Computed values

r²SCAN predicts that Si dangling bond back-bonded to two Si and one O near the interface of the HfO₂/SiO₂/Si(001) stack (0.5 Å into the Si from interface 4, the lower (001) face of Si against SiO2, total charge 0, reaction: Si-H + H2S → Si-SH + H2) (remark: one path at one site in one model; the products have a lower arrangement; not checked against measurements) has a product-state energy referenced to the isolated neutral passivated defect and gaseous H₂S of 0.02 eV.